Computed values

Crystal & System & Method & Remark & Result \\
\hline
non-crystalline In-Zn oxide of metal composition In:Zn = 5:1 & O atom (bonded to 3 In at 2.08 to 2.17 Å), defect-free, quenched sample 1 & HSE06 on r²SCAN geometries & such values missed their lab check; a learned potential made the glass & C_Q(¹⁷O) 3.76 MHz \\
amorphous InGaZnO4 (cooled at 270 K/ps) & O atom (bonded to 2 In and 1 Ga; 3.28 Å from the defect) at an O vacancy (charge +2; the missing O was bonded to 1 In, 1 Ga and 1 Zn; nearest metals In at 1.9 Å, Zn at 2.0 Å, Ga at 2.5 Å, Ga at 3.1 Å and Ga at 3.3 Å) & LAK on r²SCAN geometries & such values missed their lab check; a learned potential made the glass & C_Q(¹⁷O) -4.31 MHz \\
a-InGaZnO (In:Ga:Zn = 1:2:1) & O atom (bonded to 1 In, 1 Ga and 1 Zn; 3.38 Å from the defect) at an O vacancy holding one H (charge +1; as H on metal; the missing O was bonded to 1 In, 1 Ga and 1 Zn; nearest metals Ga at 1.8 Å, In at 2.1 Å, Zn at 2.5 Å, Ga at 2.8 Å and Zn at 3.4 Å) & LAK on r²SCAN geometries & such values missed their lab check; a learned potential made the glass & C_Q(¹⁷O) 4.56 MHz \\
amorphous In-Ga oxide (In:Ga = 1:1) & O atom (bonded to 4 In; 3.04 Å from the defect) at an O vacancy (charge +2; the missing O was bonded to 3 In; nearest metals In at 1.9 Å, In at 2.3 Å, In at 2.4 Å, In at 3.1 Å and Ga at 3.2 Å) & HSE06 on r²SCAN geometries & such values missed their lab check; a learned potential made the glass & C_Q(¹⁷O) 1.58 MHz \\
a-InGaZnO (In:Ga:Zn = 3:1:2) & O atom (bonded to 3 In and 1 Zn at 2.02 to 2.32 Å), defect-free, quenched sample 5 & HSE06 on r²SCAN geometries & such values missed their lab check; a learned potential made the glass & C_Q(¹⁷O) 1.94 MHz \\
a-InGaZnO (In:Ga:Zn = 2:1:3) & O atom (bonded to 3 In and 2 Zn at 2.09 to 2.44 Å), defect-free, quenched sample 1 & HSE06 on r²SCAN geometries & such values missed their lab check; a learned potential made the glass; the sign means little, as η is near 1 & C_Q(¹⁷O) -0.89 MHz \\
amorphous In-Ga-Zn oxide (In:Ga:Zn = 2:1:1) & O atom (bonded to 1 Ga and 3 Zn; 3.37 Å from the defect) at an O vacancy holding two H (charge +2; as one H on metal and a hydroxyl; the missing O was bonded to 1 In, 1 Ga and 2 Zn; nearest metals In at 1.8 Å, Zn at 2.0 Å, Zn at 2.2 Å, Ga at 2.4 Å and Zn at 3.6 Å) & LAK on r²SCAN geometries & such values missed their lab check; a learned potential made the glass & C_Q(¹⁷O) -2.26 MHz \\
a-InGaZnO (In:Ga:Zn = 5:1:3) & O atom (bonded to 2 In and 1 Ga; 3.02 Å from the defect) at an O vacancy (charge 0; the missing O was bonded to 3 In and 1 Ga; nearest metals In at 2.0 Å, In at 2.1 Å, In at 2.3 Å, Ga at 2.6 Å and In at 3.5 Å) & r²SCAN & such values missed their lab check; a learned potential made the glass; it may ionize in a larger cell & C_Q(¹⁷O) -3.50 MHz; EFG asymmetry parameter η 0.16 \\
a-InGaZnO (In:Ga:Zn = 4:2:3) & O atom (bonded to 2 In and 2 Ga at 1.84 to 2.41 Å), defect-free, quenched sample 6 & HSE06 on r²SCAN geometries & such values missed their lab check; a learned potential made the glass & C_Q(¹⁷O) 2.57 MHz \\
non-crystalline In-Zn oxide of metal composition In:Zn = 1:3 & O atom (bonded to 4 Zn; 3.55 Å from the defect) at an O vacancy (charge +2; the missing O was bonded to 2 In and 2 Zn; nearest metals In at 2.2 Å, Zn at 2.5 Å, Zn at 2.5 Å, In at 2.7 Å and In at 3.2 Å) & r²SCAN & such values missed their lab check; a learned potential made the glass & C_Q(¹⁷O) 5.02 MHz; EFG asymmetry parameter η 0.16 \\
non-crystalline Ga₂O₃ & O atom (neighbours Ga at 1.88 Å (which has 4 O), Ga at 1.88 Å (4 O), Ga at 1.97 Å (4 O); 2.52 Å from the defect) at an O vacancy holding one H (charge +1; as H on metal; the missing O was bonded to 3 Ga; nearest metals Ga at 1.7 Å, Ga at 1.9 Å, Ga at 2.5 Å, Ga at 3.1 Å and Ga at 3.5 Å) & r²SCAN & such values missed their lab check; a learned potential made the glass & C_Q(¹⁷O) 6.88 MHz; EFG asymmetry parameter η 0.26 \\
a-InGaZnO (In:Ga:Zn = 1:3:2) & O atom (bonded to 1 In, 2 Ga and 1 Zn; 2.70 Å from the defect) at an O vacancy holding one H (charge +1; as H on metal; the missing O was bonded to 1 In and 2 Ga; nearest metals Ga at 1.9 Å, Ga at 1.9 Å, In at 2.7 Å, Zn at 3.4 Å and In at 3.5 Å) & LAK on r²SCAN geometries & such values missed their lab check; a learned potential made the glass & C_Q(¹⁷O) -3.44 MHz \\
a-InGaZnO (In:Ga:Zn = 1:1:2) & O atom (bonded to 2 Ga and 1 Zn; 1.90 Å from the defect) at interstitial H (charge +1; as a hydroxyl; nearest metals Ga at 2.5 Å, Zn at 2.6 Å, Zn at 2.6 Å, Ga at 2.7 Å and In at 2.7 Å) & LAK on r²SCAN geometries & such values missed their lab check; a learned potential made the glass & C_Q(¹⁷O) 4.24 MHz \\
amorphous In-Ga-Zn oxide (In:Ga:Zn = 3:1:1) & O atom (bonded to 2 In and 1 Ga at 1.83 to 2.13 Å), defect-free, quenched sample 1 & r²SCAN & such values missed their lab check; a learned potential made the glass & C_Q(¹⁷O) 5.17 MHz; EFG asymmetry parameter η 0.38 \\
amorphous In-Ga-Zn oxide (In:Ga:Zn = 2:2:1) & O atom (bonded to 2 In, 1 Ga and 1 Zn; 3.43 Å from the defect) at interstitial H (charge +1; as a hydroxyl; nearest metals Ga at 2.4 Å, In at 2.5 Å, Zn at 2.8 Å, Ga at 2.9 Å and In at 3.4 Å) & LAK on r²SCAN geometries & such values missed their lab check; a learned potential made the glass & C_Q(¹⁷O) 2.96 MHz \\
a-InGaZnO (In:Ga:Zn = 1:1:4) & O atom (bonded to 1 In and 3 Zn; 3.20 Å from the defect) at interstitial H (charge +1; as a hydroxyl; nearest metals Zn at 2.5 Å, In at 2.6 Å, Ga at 2.7 Å, In at 2.8 Å and Zn at 2.9 Å) & HSE06 on r²SCAN geometries & such values missed their lab check; a learned potential made the glass & C_Q(¹⁷O) 2.85 MHz \\
amorphous In-Ga-Zn oxide (In:Ga:Zn = 1:3:6) & O atom (bonded to 1 In and 2 Ga at 1.84 to 2.09 Å), defect-free, quenched sample 2 & LAK on r²SCAN geometries & such values missed their lab check; a learned potential made the glass & C_Q(¹⁷O) 4.61 MHz \\